Computed values

PBEsol on r2SCAN geometries gives Be diffusion by exchange with a vacancy in NiAl (space group Pm-3m) (substituting for Al, as a complex with a vacant Al site) (remark: not checked against measurements; an upper bound; activation energies built on it missed their lab check) a migration energy for three-dimensional diffusion of 2.03 eV and a highest transition-state energy among the impurity hops, referenced to the ground-state impurity–vacancy complex of 1.90 eV.

r²SCAN gives Co diffusion by exchange with a vacancy in TiSi (space group Pnma) (on the Si site, paired with a V_Si, axes b < c < a) (remark: not checked against measurements; activation energies built on it missed their lab check) an activation energy for migration in the [010] direction of 2.91 eV, an upper-bound activation energy for migration in three dimensions of 3.07 eV and a highest transition-state energy among the impurity hops, referenced to the ground-state impurity–vacancy complex of 1.05 eV.

r²SCAN gives Mo migration by the vacancy mechanism in TiSi2 (space group Cmcm) (on Ti's site, paired with a vacancy of Ti, axes a < c < b) (remark: not checked against measurements; activation energies built on it missed their lab check) an activation energy for migration in the [001] direction of 5.37 eV, an in-plane (010) migration barrier, upper bound of 5.53 eV, an upper-bound activation energy for migration in three dimensions of 6.90 eV and a highest transition-state energy among the impurity hops, referenced to the ground-state impurity–vacancy complex of 5.37 eV.

PBEsol on r2SCAN geometries predicts that interstitial Li (Liᵢ) diffusion in Mo₃Si (space group Pm-3n) (remark: not checked against measurements) has a migration energy for three-dimensional diffusion of 0.45 eV and a formation energy of the highest transition state for Li migration, referenced to bulk Li of 5.63 eV.

PBEsol on r2SCAN geometries predicts that Na migration by the vacancy mechanism in RuTi (space group Pm-3m) (on Ru's site, paired with a vacancy of Ru) (remark: not checked against measurements; an upper bound; activation energies built on it missed their lab check) has a migration energy for three-dimensional diffusion of 3.99 eV and a highest transition-state energy among the impurity hops, referenced to the ground-state impurity–vacancy complex of 1.64 eV.

optB86b-vdW on r2SCAN geometries gives Li migration by the vacancy mechanism in Ni3Si (space group Pm-3m) (on Ni's site, paired with a vacancy of Ni) (remark: not checked against measurements; an upper bound; activation energies built on it missed their lab check) a migration energy for three-dimensional diffusion of 0.91 eV and a highest transition-state energy among the impurity hops, referenced to the ground-state impurity–vacancy complex of 0.45 eV.

DD-r2SCAN predicts that vacancy-mediated S diffusion on the O sublattice in alpha-Al₂O₃ (space group R-3c) (path: the lowest for long-range travel within one plane, charge 0) (remark: not checked against measurements) has a migration barrier of 5.19 eV.

optB86b-vdW on r2SCAN geometries predicts that interstitial Ge (Geᵢ) diffusion in Pd₂Si (space group P-62m) (remark: not checked against measurements) has an activation energy for migration in the [001] direction of 3.08 eV, an upper-bound activation energy for migration in three dimensions of 3.77 eV and a formation energy of the highest transition state for Ge migration, referenced to bulk Ge of 3.42 eV.

PBEsol gives vacancy-mediated S diffusion on the O sublattice in rutile GeO₂ (space group P4₂/mnm) (path: the lowest for long-range travel, charge 0) (remark: not checked against measurements) a migration barrier of 2.71 eV.

PBEsol on r2SCAN geometries predicts that Co diffusion by exchange with a vacancy in ZrSi₂ (space group Cmcm) (replacing Zr, paired with a vacancy on the Zr sublattice, axis lengths c < a < b) (remark: not checked against measurements; activation energies built on it missed their lab check) has an activation energy for migration in the [100] direction of 3.81 eV, an in-plane (010) migration barrier, upper bound of 3.98 eV, an upper-bound activation energy for migration in three dimensions of 5.22 eV and a highest transition-state energy among the impurity hops, referenced to the ground-state impurity–vacancy complex of 2.70 eV.

optB86b-vdW on r2SCAN geometries gives Cd diffusion by exchange with a vacancy in Ti (space group P6₃/mmc) (substituting for Ti, as a complex with a vacant Ti site) (remark: not checked against measurements; a structure wasn't relaxed in its final electronic state) a migration barrier within the (001) plane of 0.62 eV, an upper-bound activation energy for migration in three dimensions of 0.72 eV, a highest transition-state energy among the impurity hops, referenced to the ground-state impurity–vacancy complex of 0.56 eV and a vacancy–solute binding energy, positive for attraction of 0.17 eV.

PBEsol on r2SCAN geometries gives interstitial Rh (Rhᵢ) diffusion in Nb₂N (space group P-31m) (remark: not checked against measurements; a lower, disordered structure isn't counted) a migration barrier within the (001) plane of 0.65 eV, a migration energy for three-dimensional diffusion of 1.82 eV and a formation energy of the highest transition state for Rh migration, referenced to bulk Rh of 6.02 eV.